* FePt4Cu3 [P4/mmm, No. 123]: r²SCAN field gradient Vzz (Fe) -2.33 ×10²¹ V/m², field gradient's asymmetry (Fe) 0.01
* TiVWCr [F-43m, No. 216]: r²SCAN mean Bader basin volume (Ti) 10.2 Å³, mean Bader basin volume (V) 11.8 Å³, mean Bader basin volume (W) 21.7 Å³, mean Bader basin volume (Cr) 13.6 Å³
* C32H22Cd2N6O14 [P-1, No. 2]: r²SCAN+rVV10 electrons per atom (filled shells, Cd 4d) 10, band centre from the valence band top (filled shells, Cd 4d) -5.91 eV, electrons per atom (filled shells, C 2p) 2.6, band centre from the valence band top (filled shells, C 2p) -4.99 eV, electrons per atom (filled shells, O 2p) 4.6, band centre from the valence band top (filled shells, O 2p) -2.94 eV
* TaPd5Al [P4/mmm, No. 123]: r²SCAN states at the Fermi level 0.32 per eV per atom
* Ra2VSe4 [P2_1/m, No. 11]: r²SCAN+rVV10 calculated band gap 0.4 eV
* CrFe [Cmme, No. 67]: r²SCAN colour CIELAB (L*) 83, colour CIELAB (a*) 0.00, colour CIELAB (b*) 2, colour CIELAB (C*) 2
* Cs2Au3Sb4 [Fmmm, No. 69]: r²SCAN+rVV10 interband ε2 (0.5 eV) 3.8, interband ε2 (0.75 eV) 4.3, interband ε2 (1 eV) 8.8, interband ε2 (1.25 eV) 9.0, interband ε2 (1.5 eV) 7.6, interband ε2 (2 eV) 11
* YAsS3 [Ama2, No. 40]: r²SCAN+rVV10 shifted to the HSE06 gap calculated onset above band gap 0.12 eV, onset of direct absorption at 10 per μm 2.88 eV, direct absorption at 589 nm 0.00 per μm, efficiency of an ideal solar cell 0.5 μm thick by direct absorption 13.2 %
* CaAlH5 [P2_1/c, No. 14]: r²SCAN bulk over shear modulus 1.65, longitudinal sound speed 7.03 km/s, transverse sound speed 4.07 km/s, mean sound speed 4.51 km/s, Debye temperature 626 K, minimum lattice thermal conductivity 1.8 W/(m K)
* Y8As4PSe3 [R-3m]: r²SCAN field gradient Vzz (P) -0.47 ×10²¹ V/m², field gradient's asymmetry (P) 0.00, field gradient Vzz (Se) 1.30 ×10²¹ V/m², field gradient's asymmetry (Se) 0.93
* Zr3Ru3Ge2Si [P-62m, No. 189]: r²SCAN interband ε2 (3 eV) 22, interband ε2 (5 eV) 10
* TiNbVSn [F-43m]: r²SCAN mean Bader charge (Ti) 0.93 e, mean Bader charge (Nb) -0.20 e, mean Bader charge (V) 0.39 e, mean Bader charge (Sn) -1.12 e
* K3Np(PO4)2 [P21/m]: r²SCAN volume 14 Å³/atom
* VMo2Si [Ama2]: r²SCAN states at the Fermi level 0.46 per eV per atom
* Mg3PtIn3 [P6_3/mmc, No. 194]: r²SCAN permittivity at 633 nm (ε1) -17, permittivity at 633 nm (ε2) 28
* AgTe3 [I4/mmm, No. 139]: r²SCAN+rVV10 field gradient Vzz (Ag) 2.43 ×10²¹ V/m², field gradient's asymmetry (Ag) 0.00